Calculated properties

At the transition-state theory on optB88-vdW//r2SCAN+rVV10 (no better than guessing on published processes) level, the initial uptake of tetrakis(dimethylamido)hafnium with no inhibitor on TiN(111) with a monolayer of O occupying the next N sites and an H:O ratio of 1:3 in that layer, versus amorphous HfO2 with 6.7 OH per nm² (partial pressure of the precursor: 10 Pa) (remark: r2SCAN+rVV10 missed its lab check on sticking probabilities; first steps on ideal surfaces, not a film's selectivity; one patch of a glass that a learned potential made; this approach missed its lab check on selectivity; uptake on oxidised TiN may be too high) shows a decimal log of the ratio of uptake rates on oxidized TiN and on HfO2 at 150 °C of 0.0, a decimal log of the ratio of uptake rates on oxidized TiN and on HfO2 at 250 °C of 0.0 and a decimal log of the ratio of uptake rates on oxidized TiN and on HfO2 at 350 °C of 0.0.